DFT results

At the derived from DFT (r2SCAN) level, Ti2Ge3SiF18 (P-1) (start: r²SCAN) shows a r²SCAN bandgap before the G₀W₀ correction of 4.04 eV.
According to derived from DFT (r2SCAN), AcS2 (P4/mbm) has a r²SCAN bandgap before the G₀W₀ correction of 1.05 eV.
At the derived from DFT (r2SCAN) level, orthorhombic RbTlI2Br2 (Pnna) (start: r²SCAN) shows a r²SCAN bandgap before the G₀W₀ correction of 1.91 eV.
According to derived from DFT (r2SCAN), monoclinic CsRbSc6In6(NO2)2F40 (Pm) has a r²SCAN bandgap before the G₀W₀ correction of 3.31 eV.